{"compound": "CsAuIBr2", "space_group": "Fmmm", "method": "DFT (r2SCAN)", "remark": "doubtful: it includes the strain energy of another functional's geometry", "mixing energy relative to CsAuBr3 and CsAuI3 in the I4/mmm structure [meV/atom]": 0.817}